When fluorine substituting for oxygen in amorphous gallium zinc oxide with Ga:Zn = 2:1 (O site, d(Ga–O) = 1.83, 1.84 Å and d(Zn–O) = 2.02 Å in the defect-free cell) is calculated with HISS (remark: a learned potential made the glass; not checked against measurements; one site in one model), the Fermi level, counted upwards from the conduction band minimum, at which the ion takes two electrons and parts into a neutral O vacancy and a distant ion (charge +1) is -0.06 eV.